crystal	symmetry	system	method	remark	result
β-Si3N4	-	native nitrogen interstitial, charge -2, spin 1/2, about C1 symmetry, nucleus: N with 3 Si at 1.76 to 1.83 Å, part of the defect and with the most spin	PBEsol on HSE06 geometries	this charge is never the stable one	¹⁴N isotropic hyperfine coupling constant 13.4 MHz; dipolar hyperfine coupling T of ¹⁴N (A∥ = A_iso + 2T) 25.9 MHz; ¹⁴N nuclear quadrupole coupling constant 2.51 MHz; site spin magnetisation (Voronoi-cell integration) 0.466 electrons
AlN	-	boron substitutional on aluminum adjacent to a vacant aluminum site, charge 0, spin 3/2, about C1 symmetry, nucleus: N with 3 Al at 1.86 to 1.88 Å, 3.76 Å from the atom with the most spin	PBEsol on HSE06 geometries	-	¹⁴N isotropic hyperfine coupling constant 7.20 MHz; dipolar hyperfine coupling T of ¹⁴N (A∥ = A_iso + 2T) 8.85 MHz; ¹⁴N nuclear quadrupole coupling constant 3.82 MHz; site spin magnetisation (Voronoi-cell integration) 0.599 electrons
GaN	-	native nitrogen interstitial adjacent to a native nitrogen interstitial, charge +1, spin 1/2, about C1 symmetry, nucleus: N with 1 N at 1.40 Å and 3 Ga at 1.94 to 2.01 Å, 1.4 Å from the atom with the most spin	HSE	-	¹⁴N isotropic hyperfine coupling constant -0.70 MHz; dipolar hyperfine coupling T of ¹⁴N (A∥ = A_iso + 2T) 2.49 MHz; ¹⁴N nuclear quadrupole coupling constant 4.32 MHz; quadrupolar asymmetry parameter ηQ 0.21; site spin magnetisation (Voronoi-cell integration) 0.038 electrons; net p-electron spin within the atom's projector augmented-wave sphere 0.018 electrons
Si2N2O	Cmc21	C on N's site next to interstitial H, charge -1, spin 1/2, about C1 symmetry, nucleus: N with 3 Si at 1.68 to 1.74 Å, 2.27 Å from the atom with the most spin	DD-PBE0 on HSE06 geometries	this charge is never the stable one	¹⁴N isotropic hyperfine coupling constant 7.76 MHz; dipolar hyperfine coupling T of ¹⁴N (A∥ = A_iso + 2T) 1.64 MHz; ¹⁴N nuclear quadrupole coupling constant -1.90 MHz; site spin magnetisation (Voronoi-cell integration) 0.030 electrons